Computed values

r²SCAN predicts that MnIrCoAl (F-43m) has a formation enthalpy of -0.59 eV per atom.

r²SCAN predicts that FeCoGa (I4mm, no. 107) (remark: doubtful) has a Hill shear modulus of 65.02 GPa, an E_VRH of 170.5 GPa, a C11 of 197.9 GPa, a C12 of 127.6 GPa, a C13 of 129.6 GPa and a C33 of 186.8 GPa.

r²SCAN predicts that the CsAu2F7(001) surface (C2/c, no. 15) (film thickness 12.6 Å) has a valence band maximum below the vacuum level of 8.15 eV.

v2-sregTM gives the (110) surface of CoCrP2 (Pmc21) (8.2 Å film) a mean density of states in a window of roughly ±0.2 eV centred on E_F of 0.546 states/eV per atom, a spin polarisation near the Fermi level of -1.82 % and a max. atomic spin moment m_s of 2.271 Bohr magnetons.

HSE predicts that a neutral In vacancy (site 3 of 3) in In3GaAl3N7 (R3m) (42-atom cell, from the pure elements) (remark: doubtful: it includes the strain energy of another functional's geometry) has a formation energy of 5.95 eV.

r²SCAN predicts that the (11-20) surface of CuSe2 (P63/mmc) (9.5 Å film) has an electron work function of 5.28 eV.

GGA-PBEsol predicts that Al_Zn (site 4 of 4) in Hg2Zn4STe5 (P1, no. 1) (1/12 substitution) has an energy of substitution of 0.42 eV.

HSE gives Br_O (site 1 of 4) in Ba2TiO4 (dibarium titanate) (P21/c, no. 14) (1/16 substitution) a theoretical max. energy gap near E_F of 3.134 eV, a theoretical ε(lowest unoccupied) − ε(highest occupied) of 2.140 eV, a net magnetic moment of the simulation cell (spin only) of 1 Bohr magnetons and a max. atomic spin moment m_s of 0.469 Bohr magnetons.